| Compound | Symmetry | Method | Remark | Result |
|---|---|---|---|---|
| SrFe7Sc15InS32 | R3m, rhombohedral | DFT-r2SCAN | - | formation energy from the elements -1.69 eV per atom |
| VBr3 | Fddd, orthorhombic | r2SCAN+rVV10 | - | net magnetic moment μ 0.00 μB per atom |
| YCuO2 | P21/m | r2SCAN+U | - | mean atomic volume 15.6 Å³ per atom |
| delafossite SmCuO2 | - | DD-r2SCANH | 4f levels left out | theoretical VBM–CBM gap 4.40 eV |